Simulation summary

hybrid DFT (HSE06) gives the (001) face of Mn4Al3 (I4/mmm) (10.4 Å thin film) a vacuum work function of 3.24 eV.
DFT (r2SCAN) gives the (001) face of Pd4Au3In2 (C2/m) (8.3 Å thin film) a vacuum work function of 4.83 eV.
DFT-PBEsol gives a thin (10-10)-oriented layer of YRhZn (approximately 12 Å thick, indexed in the ordered unit cell, with Ir on the outermost Rh sites) an average nearest-neighbor distance of 2.660 Å, a thickness d from the bottommost to the topmost atom of 10.81 Å and a substituent–host nearest-neighbor distance in the film of 2.619 Å.
DFT-PBEsol predicts that a Cu-for-Zn substitution in HfZnAl2 (P4/mmm) (1 of 8 replaced) has a mean density of states in a window of roughly ±0.4 eV centred on EF of 0.267 states/eV per atom.
PET-OMat-S (machine-learned potential) gives a neutral Ga antisite on the As site (next to 4 Ga) in Ga3BNAs3 (P1) (32-atom host supercell, chemical potentials taken from the elemental phases) a defect formation energy of 1.50 eV.
DFT (r2SCAN) gives the (110) face of Li2SiO3 (Cmc21) (4.7 Å thin film) an average nearest-neighbor distance of 1.683 Å, a distance between the top and bottom atomic planes of the slab of 4.733 Å and a minimum nearest-neighbour distance of 1.572 Å.
vdW-DF3-opt2 gives NbW3Pt2Al6 (R3m) a mean atomic volume of 14.9 Å^3/atom.
r²SCAN+D3(BJ) gives HfSTe (P3m1) a mean atomic volume of 26.5 Å^3/atom.
DFT (r2SCAN) predicts that neutral H at an interstitial site in Nb3Ru (Fm-3m) (supercell of 32 atoms) has a maximum host-atom displacement of 0.101 Å.
DFT-PBEsol predicts that SrNb2O6 (Pbam) has a me* of 0.70 m_0.
r²SCAN+D4 predicts that the (110) face of La5PSb4 (I4/mmm) (12.7 Å thin film) has a surface energy per unit area of 0.60 J/m2.
PET-MAD-S 1.6 (machine-learned potential) predicts that CdZn2STeSe (Cm) has a G_Hill of 23.41 GPa, a Hill Young's modulus EH of 61.40 GPa, a maximum zone-centre vibrational frequency of the computational cell of 301.2 cm⁻¹, a ΔH_mix relative to CdZn2STe2 (P3m1) and CdZn2SSe2 (P3m1) of 6.135 meV per atom, a Poisson's ratio νH in the Hill approximation of 0.311 and a longitudinal wave velocity of the polycrystalline aggregate of 4.036 km s⁻¹.
rev-vdW-DF2 gives a Hg-for-Ga substitution in Sr5Au2Ga (Fmmm) (1 of 4 replaced) a mean density of states in a window of roughly ±0.4 eV centred on EF of 0.751 states/eV per atom.
vdW-DF3-opt1 gives Hf2Ge (I4/mcm) a mean density of states in a window of roughly ±0.4 eV centred on EF of 0.449 states/eV per atom.
DFT (r2SCAN) predicts that the (100) face of SrCuGaSi2 (I-4m2) (4.3 Å thin film) has a vacuum work function of 3.54 eV.
r²SCAN+SOC gives the (110) surface of Mg3Au4Zn (P4/mmm) (6.9 Å film) (remark: doubtful: it includes the strain energy of another functional's geometry) a surface energy per unit area of 0.89 J/m2.